We ran rev-vdW-DF2 on atomic Cl adsorbed on bare C54-TiSi2(001) (at an adsorbate coverage of 0.64 per square nanometre) (remark: not checked against measurements; the clean slab may have lower forms; the thin slab distorts; the surface is metastable, as it has a lower form; a bond of the surface opens) and found that its adsorption energy E_ads (negative = exothermic) is -4.25 eV and its adsorption energy relative to ½ Cl₂ is -2.84 eV.
We ran rev-vdW-DF2 on an adatom of H on free-standing monolayer MoS2 (2H) under 2% biaxial tension (remark: not checked against measurements) and found that its neutral-state formation energy with gaseous H₂ as the reference phase is 1.56 eV.